Calculated properties

Crystal	Space group	Case	Functional	Calculated E_gap [eV]
NbHf3O8	Amm2	-3% [010] uniaxial strain	PBEsol	0.00
PbSi3Ge4	P3m1	-3% biaxial strain in the (0001) plane	revPBE	0.00